{"formula": "amorphous gallium zinc oxide with an atomic Ga:Zn ratio of 1:1", "case": "Zn atom (bonded to 4 O; 3.75 Å from the defect) at an O vacancy holding one H (charge -1; as H on metal; the missing O was bonded to 1 Ga and 3 Zn; nearest metals Zn at 1.7 Å, Ga at 1.7 Å, Zn at 1.8 Å, Zn at 2.1 Å and Zn at 3.7 Å)", "xc": "r2SCAN", "remark": "such values missed their lab check; a learned potential made the glass; it may ionize in a larger cell; metals trap two of the electrons", "quadrupole coupling C_Q of ⁶⁷Zn [MHz]": 32.9, "field-gradient asymmetry η": 0.33}
{"formula": "transfer of a N(CH3)2 ligand from adsorbed Al(N(CH3)2)2(EtCp) to the Al-terminated NiAl(100) surface, leaving Al(N(CH3)2)(EtCp)*", "xc": "harmonic transition-state theory on rev-vdW-DF2", "remark": "this method missed its lab check on barriers; an adsorbate's ring lies on the surface, and has nearly left its metal", "log10 of the forward rate constant in s⁻¹ (200 °C)": 4.8, "log10 of the forward rate constant in s⁻¹ (300 °C)": 6.3, "log10 of the forward rate constant in s⁻¹ (400 °C)": 7.4, "log10 of the backward rate constant in s⁻¹ (300 °C, per site at unit coverages)": 3.4}
{"formula": "C2(ads) on (Al,Co)-terminated CoAl(110) with I preadsorbed at 3.3 nm⁻²", "case": "0.91 nm² of surface per periodic cell", "xc": "rev-vdW-DF2", "remark": "this method missed its lab check on clean surfaces", "formation energy (against CH4(g) and H2(g)) [eV]": 3.33}
{"formula": "free-standing (01-11) La2O3 slab (hexagonal, P-3m1) comprising 6 cation layers", "case": "Miller indices referred to a 3.9 × 3.9 × 6.1 Å cell, 2×1 surface cell, 8 H2O adsorbed per 55 Å² cell on each surface", "xc": "one-shot HSE06 on r²SCAN+rVV10 orbitals and geometries", "remark": "not checked against measurements; some molecules are loosely bound and turn easily; sensitive to the arrangement of H", "change in ionisation energy from the bare film (from the bulk band edge, mean of both faces) [eV]": -0.09}
{"formula": "amorphous indium zinc oxide with an atomic In:Zn ratio of 1:2", "case": "Zn atom (bonded to 4 O; 2.59 Å from the defect) at interstitial H (charge +1; as a hydroxyl; nearest metals Zn at 2.3 Å, Zn at 2.4 Å, Zn at 2.6 Å, Zn at 2.6 Å and Zn at 2.6 Å)", "xc": "HSE06 on r²SCAN geometries", "remark": "such values missed their lab check; a learned potential made the glass", "quadrupole coupling C_Q of ⁶⁷Zn [MHz]": 25.4}
{"formula": "Si", "case": "C interstitial adjacent to the F interstitial, M_tot = 1 μ_B at q = 0, M_tot = 0 μ_B at q = -1", "xc": "DD-r²SCAN", "transition level above valence band (0/-1) [eV]": 0.74, "transition level below conduction band (0/-1) [eV]": 0.41}
{"formula": "rutile GeO2", "case": "Pd interstitial", "xc": "r2SCAN", "Bader charge of the Pd atom (defect charge +4) [e]": 1.44, "Bader charge of the Pd atom (defect charge +3) [e]": 1.19, "Bader charge of the Pd atom (defect charge +2) [e]": 0.84, "Bader charge of the Pd atom (defect charge +1) [e]": 0.53, "Bader charge of the Pd atom (defect charge 0) [e]": 0.21}
{"formula": "bare Ir(111)", "case": "band of the Ir-C stretch of CH3 bonded to Al and Ir (one mode per cell) at the reacting site before the step Cl* + AlMe2* → AlMe2Cl (earlier: AlMe2Cl monomer dissociates at its bond to Cl), 1.0 nm² cell", "xc": "PBEsol", "mean length of the stretching bonds [Å]": 2.156}
{"formula": "amorphous HfO2 between Ti3AlC(001) electrodes", "case": "O atom (bonded to 1 Ti at 1.95 Å and 3 Hf at 2.03 to 2.70 Å; 2.8 Å from the defect's centre; 1.9 Å into the amorphous HfO2 from the electrode's outer plane) at interstitial N (0.3 Å outside the electrode's outer plane) in a stack", "xc": "r²SCAN ΔSCF", "remark": "atoms' shifts narrowly missed their lab check; one small model of the interface; the stack's own moments are left out; the oxide's binding energies are probably too high", "core-level O 1s binding energy (from the Fermi level, calibrated to one measured line) [eV]": 531.20}
{"formula": "amorphous In-Ga-Zn oxide (In:Ga:Zn = 1:4:1)", "case": "O atom (bonded to 3 Ga; 2.83 Å from the defect) at an O vacancy holding one H (charge -1; as H on metal; the missing O was bonded to 1 In and 2 Ga; nearest metals Ga at 1.8 Å, Ga at 2.0 Å, In at 2.5 Å, Zn at 3.3 Å and Ga at 3.4 Å)", "xc": "r2SCAN", "remark": "such values missed their lab check; a learned potential made the glass; it may ionize in a larger cell; metals trap two of the electrons, and in HSE06 such forms are almost never as stable as charge +1", "quadrupole coupling C_Q of ¹⁷O [MHz]": 5.80, "field-gradient asymmetry η": 0.14}
{"formula": "baddeleyite (ZrO2)", "case": "substitutional C impurity at the O site adjacent to a substitutional Nb impurity at the Zr site, charge -2, spin 1/2, on the O site with 4 Zr at a mean 2.21 Å, about C1 symmetry, nucleus: C with 1 Nb at 2.02 Å and 3 Zr at 2.15 to 2.21 Å, part of the defect, 2.02 Å from the atom with the most spin", "xc": "HSE06", "principal ¹³C hyperfine value (smallest in size) [MHz]": -8.76, "principal ¹³C hyperfine value (middle in size) [MHz]": -14.4, "principal ¹³C hyperfine value (largest in size) [MHz]": -19.1, "core-polarization part of the isotropic ¹³C hyperfine coupling [MHz]": 2.31}
{"formula": "polar orthorhombic (Pca21) HfO2 with Mg on 6.25% of the cation sites and compensating vacancies on 3.12% of the O sites", "case": "clamped to the polar phase's (111) plane at -2% biaxial strain, in its own lowest orientation, one quasi-random Hf30Mg2O62 cell", "xc": "LDA", "remark": "not checked against measurements", "shortest edge of the pseudocubic cell [Å]": 4.954, "middle edge of the pseudocubic cell [Å]": 4.975, "longest edge of the pseudocubic cell [Å]": 5.125}
{"formula": "As1 Ga1", "case": "substitutional Be impurity at the Ga site adjacent to an As vacancy, spin-polarized, total moment 0 μB at charge state 0 and 1 μB at charge state -1, not the lowest-energy structure but a metastable one at charge state 0", "xc": "HISS", "remark": "one charge is never the lowest (negative U); such values missed their lab check", "emission width at 0 K (hole capture at charge -1) [eV]": 0.15}
{"formula": "Si(OEt)4 adsorbed on α-cristobalite SiO2(101) with 4.9 F per nm²", "case": "molecular adsorption, coverage 0.61 nm⁻²", "xc": "ωB97M-V//r²SCAN+rVV10", "remark": "not checked against measurements", "adsorption energy (negative if bound) [eV]": -0.77}
{"formula": "diffusion of the pair of substitutional Si and a vacancy on Al sites along the Σ5 (310)[001] symmetric tilt grain boundary in CsCl-type RhAl", "xc": "PBEsol", "remark": "not checked against measurements", "segregation energy from the same defect in bulk RhAl (negative if bound) [eV]": -0.68}
{"formula": "unpassivated (110) face of rutile-structured SnO2", "case": "ordered monolayer of the carboxylic acid C12H25NO2 (R-COOH → RCOO* + H*, R = 11-aminoundecyl, H* on a surface anion), coverage 2.33 molecules nm⁻², 1 per surface cell", "xc": "r²SCAN+rVV10 on rev-vdW-DF2 geometries", "remark": "this kind of calculation missed its lab check; sensitive to the slab's thickness; such changes were mostly too negative", "change in work function on coating (the step in the vacuum level, with no band bending) [eV]": -2.55}
{"formula": "Si2H6* dissociation to SiH3SiH2* + H* on the (112) face of Si-terminated tetragonal MoSi2 carrying 1.8 C6H6 per nm²", "case": "1.65 nm² of surface per periodic cell", "xc": "rev-vdW-DF2", "remark": "not checked against measurements; an adsorbed state may be short-lived", "reaction energy (each species adsorbed separately) [eV]": -0.72}
{"formula": "MgO", "sg": "Fm-3m", "case": "Sc on Mg's site, net spin 0 μB at charge +1 and 1 μB at charge 0", "xc": "HISS", "remark": "such values missed their lab check", "vertical photoionization energy (electron release from charge 0) [eV]": 2.37, "vertical emission energy if radiative (hole capture at charge 0) [eV]": 5.44}
{"formula": "reconstructed a-InGaZnO4 surface with OH", "case": "recoil ejection of OH from the surface, OH with 2 O-Zn bonds to the surface given a translational kick straight out along the normal, its O starting 0.61 Å under the highest atom, in a 1.16 nm² cell at 0 K", "xc": "r2SCAN", "remark": "a learned potential made the glass", "mean length of its O-Zn bonds to the surface (before the kick) [Å]": 1.96, "O-H bond length within the group (before the kick) [Å]": 0.96, "total Bader charge of the group (before the kick) [e]": -0.65, "Bader charge of the kicked O (before the kick) [e]": -1.29, "mean Bader charge of the Zn bonded to it (before the kick) [e]": 1.31}
{"formula": "TiN(111), with a full layer of NH in the places of the next N", "case": "O atom (in CO2; bonded to C, and to 3 Ti of the surface) of reacted CO2 (turned into CHNO2 (with NH from the slab, on Ti)), coverage 1.08 per nm²", "xc": "r²SCAN on r²SCAN+rVV10 geometries", "remark": "an idealized termination; other products may be lower", "Bader charge of O (ground state) [e]": -1.23, "Bader charge of O (with the core hole, counting its charge) [e]": -0.77, "adsorbate's gain of Bader electrons with the core hole (which overstates the charge transfer)": 0.51}
{"formula": "Os", "sg": "P6_3/mmc", "case": "free-standing (0001) nanofilm (thickness 1.08 nm), 5 atomic planes, ordered array of 7.7 H adatoms per nm² on the upper surface", "xc": "PBEsol on rescaled r²SCAN geometries", "density of states at the Fermi level (per atom of the conductor) [states/(eV atom)]": 1.05}
{"formula": "[Cd(C3H2O4)2(H2O)3]2- in aqueous media", "case": "octahedral, singlet, ligand bound by 3 carboxyl O; ligand, in any protonation state: malonate", "xc": "B3LYP-D4/C-PCM with 12 explicit outer waters", "remark": "a structure keeps a stray imaginary mode", "mean bond length from Cd to the ligand's carboxyl O [Å]": 2.288, "mean bond length from Cd to water [Å]": 2.369, "number of hydrogen bonds donated to the outer waters": 4, "number of hydrogen bonds accepted from the outer waters": 10}
{"formula": "zinc-blende BP", "sg": "F-43m", "case": "Ni on B's site, charge +1, no free-carrier scattering, 1e20 defects/cm³", "xc": "r²SCAN + T-matrix and Boltzmann transport", "remark": "this method missed its lab check on dopants that give free carriers; rough, as its electronic state depends on the k-points", "lattice thermal conductivity at 200 K [W/(m K)]": 163, "lattice thermal conductivity at 400 K [W/(m K)]": 86.9, "lattice thermal conductivity at 600 K [W/(m K)]": 65.4}
{"formula": "bare Rh(111)", "case": "Cl atom (in Cl3W; bonded to W) of the adsorbed product of the step WCl4* → WCl3* + Cl* (earlier: WCl5 dissociates at its bond to Cl), coverage 1.01 per nm²", "xc": "r²SCAN ΔSCF on r²SCAN+rVV10 geometries", "remark": "not checked against measurements; the product may have lower forms", "core-level Cl 2p3/2 binding-energy shift (relative to Cl bonded to H in gaseous HCl, after adding the adsorbate-free surface's work function) [eV]": -4.22, "initial-state part of the Cl 2p3/2 shift (relative to Cl bonded to H in gaseous HCl, after adding the adsorbate-free surface's work function) [eV]": -0.24, "final-state (screening) part of the Cl 2p3/2 shift (relative to Cl bonded to H in gaseous HCl, after adding the adsorbate-free surface's work function) [eV]": -3.98}
{"formula": "Hf(MeCp)N adsorbed on Hf/N-terminated HfN(100)", "xc": "rev-vdW-DF2", "shortest bond from adsorbate Hf to surface N [Å]": 2.15, "shortest bond from adsorbate Hf to surface Hf [Å]": 3.00, "shortest bond from adsorbate C to surface Hf [Å]": 2.87, "shortest bond from adsorbate N to surface Hf [Å]": 1.95, "longest Hf-C bond length within the adsorbate [Å]": 2.74, "longest C-C bond length within the adsorbate [Å]": 1.50}
{"formula": "GeH2(GeH3)–OH + HF reaction in water (Ge–O cleavage, cluster model of Ge)", "case": "with 3 extra explicit water molecules and 1 M etchant, via an associative route", "xc": "ωB97M-V/SMD//B3LYP-D4", "remark": "this method missed its lab check; no saddle was found, so a constrained structure stands in for it", "Gibbs energy of the second transition state relative to the separated reactants (Ge-O breaks, 25 °C) [kJ/mol]": 11.3}
{"formula": "reaction Ti(N(CH3)2)3(Cp)* → Ti(CH3NCH2)(N(CH3)2)2(Cp)* + H* on Si-terminated C54-TiSi2(111) precovered with 8.8 Si per nm²", "case": "1.82 nm² of surface per periodic cell", "xc": "harmonic transition-state theory on rev-vdW-DF2", "remark": "this method missed its lab check on clean surfaces' barriers; the barrier may be too high, as the path starts above the reactants' lowest state; the search may have missed a lower arrangement of the layer; may be too fast, as any rise to the separated fragments isn't counted", "log10 of the forward rate constant in s⁻¹ (200 °C)": 4.2, "log10 of the forward rate constant in s⁻¹ (300 °C)": 5.9, "log10 of the forward rate constant in s⁻¹ (400 °C)": 7.1, "log10 of the reaction probability per collision from the gas (300 °C)": -2.6}
{"formula": "the gas-phase protolysis SiH3N(CH3)2 + CH3SH → SiH2(N(CH3)2)(SCH3) + H2", "xc": "ωB97X-D3(BJ)", "reaction entropy at 298 K and 1 bar [J/(mol K)]": -44.2, "zero-point contribution to the reaction enthalpy [kJ/mol]": -10.6}
{"formula": "inward hopping of O atoms at the Ti5Si3(0001) surface with Si/Ti termination", "case": "O overlayer of areal density 10.4 nm⁻² (5 atoms per cell), most weakly held atom penetrating from its optimal site on the surface to its optimal site no more than 2.15 Å beneath it, remainder left adsorbed", "xc": "rev-vdW-DF2", "remark": "not checked against measurements; metastable, as a structure with one of the layer's atoms under the surface lies lower; the saddle leads to a state with another adatom moved", "overall barrier (without zero-point energy) [eV]": 0.75, "zero-point correction to the barrier [eV]": -0.02, "rate prefactor (300 °C) [s⁻¹]": 7.1e+12}
{"formula": "gas-phase ion-pair formation e⁻ + SbH(NEtMe)2 → Sb(NEtMe)2⁺ + H⁻ + e⁻", "xc": "ωB97M-V//ωB97X-D3(BJ)", "remark": "not checked against measurements", "thermochemical threshold energy at 0 K [eV]": 7.90}
{"formula": "gaseous InCl2(OEt)", "case": "name: dichloro(ethoxo)indium", "xc": "G0W0@ωB97X-D3(BJ)//ωB97X-D3(BJ)", "remark": "not checked against measurements", "binding energy of occupied level 14 (counted from the highest, with levels of like energy grouped) [eV]": 24.4, "binding energy of occupied level 15 (counted from the highest, with levels of like energy grouped) [eV]": 26.0, "binding energy of occupied level 16 (counted from the highest, with levels of like energy grouped) [eV]": 26.3, "binding energy of occupied level 17 (counted from the highest, with levels of like energy grouped) [eV]": 26.4, "binding energy of occupied level 18 (counted from the highest, with levels of like energy grouped) [eV]": 30.6}
{"formula": "amorphous indium zinc oxide with an atomic In:Zn ratio of 1:5", "case": "O atom (bonded to 1 In and 3 Zn at 1.96 to 2.23 Å), pristine, quenched model 3", "xc": "r2SCAN", "remark": "such values missed their lab check; a learned potential made the glass", "quadrupole coupling C_Q of ¹⁷O [MHz]": -2.82, "field-gradient asymmetry η": 0.55}